{"formula": "calcium lead sulfide (CaPb2S3)", "sg": "P-3m1, no. 164", "xc": "LDA", "effective mass of electrons [m₀]": 0.21}
{"formula": "carbon disulphide (CS2)", "sg": "Cmce, no. 64", "case": "at 3 GPa", "xc": "rVV10", "remark": "doubtful", "effective mass of electrons [m₀]": 0.96}
{"formula": "LN-type zinc metastannate", "case": "+1.5% biaxial strain in the (11-20) plane", "xc": "GLLB-SC", "effective mass of electrons [m₀]": 0.24}
{"formula": "montroydite (mercury(II) oxide)", "sg": "Pnma, no. 62", "case": "-2.4% biaxial strain in the (010) plane, other dimensions held", "xc": "HSE06+D3", "effective mass of electrons [m₀]": 0.99}
{"formula": "Bi2Si2O7", "sg": "C2/m", "case": "+0.5% biaxial strain in the (001) plane", "xc": "LDA", "effective mass of electrons [m₀]": 0.77}
{"formula": "BaLi2GeSSe3", "sg": "P1, no. 1", "xc": "HSE06", "effective mass of electrons [m₀]": 0.39}
{"formula": "C2H8ClN5O", "sg": "P-1, no. 2", "case": "-1.5% uniaxial strain along [001]", "xc": "rVV10", "remark": "doubtful", "effective mass of electrons [m₀]": 4.09}
{"formula": "ScB2N3", "sg": "P6_3/m, no. 176", "xc": "HSE06", "effective mass of electrons [m₀]": 0.42}
{"formula": "sodium indium bismuth iodide (Na2InBiI6)", "sg": "R3, no. 146", "case": "-1% biaxial strain in the (0001) plane", "xc": "GLLB-SC", "effective mass of electrons [m₀]": 0.81}
{"formula": "Sn2GeSSe5", "sg": "P3m1", "xc": "mBEEF", "effective mass of electrons [m₀]": 0.47}
{"formula": "C7H8N4Te", "sg": "P2_1, no. 4", "xc": "HSE06+D3(BJ)", "effective mass of electrons [m₀]": 4.12}
{"formula": "Sb4Ta2O11", "sg": "P-1, no. 2", "xc": "r²SCAN", "remark": "doubtful: two programs disagree under PBEsol", "effective mass of electrons [m₀]": 1.13}
{"formula": "C38H40Cl6N6O2S2", "sg": "P-1", "case": "at 0.5 GPa", "xc": "LDA", "remark": "doubtful: the cell isn't fully relaxed", "effective mass of electrons [m₀]": 0.80}
{"formula": "IrPTe", "sg": "P2_1/c, no. 14", "xc": "vdW-DF2", "effective mass of electrons [m₀]": 0.74}
{"formula": "chalcopyrite silver aluminium selenide", "sg": "I-42d, no. 122", "xc": "LDA", "effective mass of electrons [m₀]": 0.12}
{"formula": "H5PCl2", "sg": "Imm2", "xc": "HSE06+D3(BJ)", "effective mass of electrons [m₀]": 0.48}
{"formula": "LiLa2AgO2Te2", "sg": "P-4m2, no. 115", "xc": "r2SCAN+D4", "effective mass of electrons [m₀]": 0.85}
{"formula": "zirconium platinum nickel germanide (Zr3Pt2NiGe3)", "sg": "P3m1, no. 156", "case": "on the lattice of Ti3Pt2NiGe3", "xc": "r2SCAN-L", "effective mass of electrons [m₀]": 1.16}
{"formula": "C5H6N2O5", "sg": "P-1, no. 2", "xc": "r2SCAN+D3(BJ)", "remark": "doubtful", "effective mass of electrons [m₀]": 6.15}
{"formula": "vacancy-ordered double perovskite rubidium hexachlorostannate", "sg": "Fm-3m, no. 225", "xc": "GGA-PBEsol", "effective mass of electrons [m₀]": 0.47}
{"formula": "Mg4CdSnS6", "sg": "P2/m", "case": "on the lattice of Mg4CdZnS6", "xc": "BLYP", "effective mass of electrons [m₀]": 0.32}
{"formula": "GaBNP", "sg": "C2/m, no. 12", "xc": "rev-vdW-DF2", "effective mass of electrons [m₀]": 0.42}
{"formula": "XeCl2", "sg": "I4/mmm", "xc": "rVV10", "remark": "doubtful", "effective mass of electrons [m₀]": 0.69}
{"formula": "C14H12N2S4", "sg": "P-1, no. 2", "case": "at 2 GPa", "xc": "HSE06+D3", "remark": "doubtful", "effective mass of electrons [m₀]": 1.89}